Simulation summary

gas-phase reaction SbH2(NEt2) → SbH3 + EtN=CHMe by CCSD(T)//PBE0-D3(BJ) (remark: not checked against measurements) => enthalpy of reaction at 298 K 49.8 kJ/mol
surface reaction SiBr$_3$CH$_3$_ads → SiBr$_3$_ads + CH$_3$_ads on C54 TiSi$_2$(111), Si termination by rev-vdW-DF2 (remark: not checked against measurements) => reaction energy with each species adsorbed separately -0.37 eV
intermediate of the gas-phase ligand exchange Cu(iPr-amd) + SiH3N(CH3)2 → Cu(N(CH3)2) + SiH3N(C(CH3)(NCH(CH3)2))(CH(CH3)2), singlet, with both the old and the new bonds; iPr-amd: N,N'-diisopropylacetamidinate by r²SCAN-D4//ωB97X-D3(BJ) (remark: not checked against measurements) => H(298 K) − ΣH(free reactants, 298 K) -121.9 kJ/mol
the gas-phase dissociative electron attachment e⁻ + GeH2Cl → GeH2⁻ + Cl by CCSD(T)//ωB97X-D3(BJ) (remark: not checked against measurements) => 0 K thermochemical threshold energy 1.90 eV
gas-phase reaction IrHF5 → IrF4 + HF by transition-state theory on ωB97M-V//PBE0-D3(BJ) (remark: not checked against measurements; a lower saddle may have been missed) => base-10 logarithm of the high-pressure limiting rate constant (in s⁻¹) at 200 °C 6.3, base-10 logarithm of the high-pressure limiting rate constant (in s⁻¹) at 300 °C 7.6, base-10 logarithm of the high-pressure limiting rate constant (in s⁻¹) at 400 °C 8.6
amorphous SiO$_2$ with 4.1 OH/nm², reaction O-[C4H12NSi]* + Ta(NMe2)5 → O-Ta(NMe2)4* + [C4H12NSi]NMe2 (Ta(NMe2)5 = pentakis(dimethylamido)tantalum) at a full inhibitor layer of bis(dimethylamino)dimethylsilane (bound by SiMe2(NMe2)2 + H* → SiC4H12N* + C2H7N; 2.1 per nm²), less one molecule per cell,, in-plane cell area 1.45 nm², pressure of the gas 10 Pa by transition-state theory on ωB97M-V//r²SCAN+rVV10 (remark: not checked against measurements; from a constrained structure, not a true saddle; one patch of a glass that a learned potential made; the reference layer relaxed to a lower form; the slab has a lower form; with estimated vibrations) => log10 of the surface reaction rate constant relative to the adsorbed state, k in s⁻¹, T = 250 °C -1.2
adsorbed CCHCHCHC on Ni(111) by rev-vdW-DF2 => nearest surface Ni distance from adsorbate C 1.86 Å, adsorbate C–C bond length 1.40 Å, r(C–H) within the adsorbate 1.09 Å
reaction Al(C2H5)2* + CuCl* → Al(C2H5)2Cl* + Cu* on θ-CuAl2(001) by non-spin-polarized r²SCAN+rVV10//rev-vdW-DF2 (remark: the same calculation in rev-vdW-DF2 missed its lab check; these minima needn't be the lowest) => forward activation energy from the local minimum immediately preceding the transition state 0.655 eV, reverse barrier from the local minimum just after the transition state 0.534 eV
ScGe$_2$ (scandium digermanide) in Cmcm, orthorhombic by PBEsol + Boltzmann transport (remark: the same calculation in r2SCAN missed its lab check) => electron-phonon resistivity at 373 K along [100] 22.3 μΩ-cm, b-axis phonon-limited resistivity at 373 K 29.5 μΩ-cm, ρ$_c$(373 K), phonon-limited 14.9 μΩ-cm, direction-averaged phonon-limited resistivity at 373 K 20.6 μΩ-cm
InMe3 adsorbed on hydroxylated anatase TiO2(001), with 4.7 terminal OH per nm², molecularly adsorbed at 0.78 per nm² by RPA+rSE@PBEsol//r²SCAN+rVV10 (remark: not checked against measurements; the real surface's reconstruction is left out) => E$_{ad}$ (negative values indicate attraction to the surface) -0.96 eV
gaseous Ir(C2H4)(CO), name: carbonyl(ethylene)iridium by binary-encounter-Bethe (BEB) theory on Hartree-Fock orbitals with an ωB97M-V threshold (remark: not checked against measurements; Hartree-Fock's electronic state may differ from DFT's) => electron-impact TICS at 8 eV 0.0137 Å², electron-impact TICS at 10 eV 0.376 Å², electron-impact TICS at 12 eV 1.27 Å², electron-impact TICS at 15 eV 2.89 Å², electron-impact TICS at 20 eV 5.61 Å², electron-impact TICS at 30 eV 9.81 Å²
Nb$_2$N (niobium subnitride) in P$\bar{3}$1m, trigonal, Cu in an interstitial position by RPBE on r²SCAN geometries (remark: not checked against measurements) => solution energy of Cu relative to bulk Cu 4.14 eV
layered hexagonal (held flat) AlN with Zn on 8.33% of the cation sites and Si on 8.33% of the cation sites, stress-free, one quasi-random Al40Zn4Si4N48 cell by r²SCAN+rVV10 (remark: not checked against measurements) => a-axis length 3.284 Å, lattice constant c 4.173 Å
reduced-density amorphous InGaZnO$_4$ (ρ = 4.75 g cm⁻³), Zn atom (bonded to 4 O; 2.68 Å from the defect) at interstitial H (charge -1; as a hydroxyl; nearest metals Ga at 2.4 Å, In at 2.5 Å, Zn at 2.7 Å, In at 2.9 Å and In at 3.0 Å) by r2SCAN (remark: not checked against measurements; a learned potential made the glass; metals trap two of the electrons, and in HSE06 such forms are almost never as stable as charge +1; without the cell's charged background, about 0.2 eV higher per unit of positive charge; with the core hole its sign may differ) => initial-state chemical shift of the Zn 1s binding energy from its mean in the defect-free film -0.29 eV, ΔE$_B$(Zn 1s, initial state) with respect to the same site in the defect-free cell -0.43 eV
3C-metallic silver, r2SCAN-optimized geometry by PBEsol + Boltzmann transport with a constant mean free path (remark: the same calculation in r2SCAN missed its lab check) => apparent charge-carrier density from the modulus of the mean Hall constant at 295 K 9.32 ×10²² cm⁻³, μ$_{Hall}$/ℓ (T = 295 K, MFP ℓ in nm) 0.784 cm2/V·s
clean Mo(110), surface Mo atom (bonded to 10 Mo, and to 2 C and Mo of the adsorbate; 0.1 Å above the adsorbate-free surface's top heavy atom) beside intact adsorbed Mo(CO)6, surface concentration Γ = 0.89 nm⁻² by r²SCAN+rVV10 (remark: partly dissociated, with a bond stretched by over 18%) => smallest bonded Mo–Mo distance 2.64 Å, longest Mo–Mo bond 3.31 Å, smallest r(Mo–C) to the adsorbed species 2.22 Å, maximum Mo–C bond distance to the adsorbate 2.27 Å, d(Mo–Mo) to the adsorbate 2.69 Å